Calculated properties

Crystal & Space group & Case & Theory & Remark & Result \\
\hline
trigonal HfSiC2 & P3m1 & Ga substitutional on Si (site 1 of 2), 12.5% Ga & HSE & - & calculated gap between filled and empty levels 0.000 eV; largest spin moment on one atom 0.140 μB \\
monoclinic Co-Pd-Ni compound CoPdNi2 & C2/m & (010) surface plane, 6.5 Å film & MACE-MPA-0 (machine-learned potential) & - & surface energy 2.03 J/m2 \\
trigonal Pb3S2Se & P-3m1 & neutral Se vacancy defect, 36-atom cell, from the pure elements & GGA-PBE & doubtful: it includes the strain energy of another functional's geometry & formation energy 1.84 eV \\
L12 Fe3Ni & Pm-3m & - & GGA-PBE & - & magnetic moment 1.60 μB/atom \\